First-principles data

clean monoclinic ZrO2(001) surface, O atom (in C5H7O2; bonded to C, and to 2 Zr of the surface) of reacted acetylacetone (enol) (split into C5H7O2 (on Zr) and H (on O)), adsorption density 0.93 nm⁻² by r2SCAN+rVV10 (remark: the surface is metastable, as it has a lower form; other products may be lower) => O–C bond length 1.29 Å, shortest O(adsorbate)–Zr(surface) bond length 2.23 Å, longest O–Zr bond length to the surface 2.36 Å, height along the surface normal, measured from the adsorbate-free slab's topmost heavy atom 0.6 Å